a-InGaZnO4, Zn atom (bonded to 4 O; 3.47 Å from the defect) at an O vacancy (charge +2; the missing O was bonded to 1 In, 1 Ga and 2 Zn; nearest metals Zn at 1.9 Å, Ga at 2.1 Å, Zn at 2.5 Å, In at 3.0 Å and Ga at 3.1 Å)
functional: DFT-r2SCAN
remark: such values missed their lab check; a learned potential made the glass
quadrupole coupling C_Q of ⁶⁷Zn: -30.5 MHz
field-gradient asymmetry η: 0.79